Simulation summary

Formula & Symmetry & Case & Method & Result \\
\hline
HfS$_{3}$ & P2$_{1}$/m, monoclinic & uniaxial strain ε = -4.5% along [010] & r2SCAN+D3(BJ) & longest Hf bond length in the first coordination shell 2.708 Å; mean lateral strain ε$_{lat}$ 1.021 % \\
Sc$_{4}$Ag$_{4}$Al$_{3}$Ga & Imm2, orthorhombic & - & HSE & theoretical bandgap energy 0.00 eV \\